Computed values

Ag2SnTeS2 (Imm2), (011) surface; r²SCAN; specific surface energy 0.2 J/m²
(1 1 0)-oriented Ni3In7 surface (No. 229), spin-restricted; r²SCAN; specific surface energy 1.0 J/m²
Mg3SeS2 (P-3m1), (01-12) surface; r2SCAN+rVV10; specific surface energy 0.6 J/m²
(20-21)-oriented LaPdCd surface (No. 189); r²SCAN; specific surface energy 1.0 J/m²
Mg4HgS5 (R3m), (11-20) surface; r²SCAN; specific surface energy 0.6 J/m²
(1 1 1)-oriented beta-zirconium monosilicide surface; r²SCAN; specific surface energy 1.6 J/m²
CdAs2 (cadmium diarsenide) (No. 98), (2 1 1) face; r2SCAN+rVV10; specific surface energy 0.7 J/m²
AgCu2AsTe4 (I-42m), (103) surface; r2SCAN+rVV10; specific surface energy 0.4 J/m²
Nb2CuAl3 (R-3m), (10-11) surface; r2SCAN+rVV10; specific surface energy 2.4 J/m²
ScInSe3 (Cmc21), (010) surface; r2SCAN+rVV10; specific surface energy 0.1 J/m²
(0 0 1)-oriented Sc2Hf3N4 surface (No. 12); r²SCAN; specific surface energy 2.2 J/m²
(01-11)-oriented K2BaBi3O9 surface (No. 164); r²SCAN; specific surface energy 0.7 J/m²
(2 0 -1)-oriented Ag4TeSe5 surface (No. 6); r2SCAN+rVV10; specific surface energy 0.4 J/m²
LaPt2Si2 (P4/nmm), (101) surface; r²SCAN; specific surface energy 1.4 J/m²
(0 1 0)-oriented Pr2NiTiO6 surface (No. 14); r2SCAN+U; specific surface energy 1.4 J/m²
(0 0 1)-oriented Zr4AlN2 surface (No. 63); r²SCAN; specific surface energy 2.0 J/m²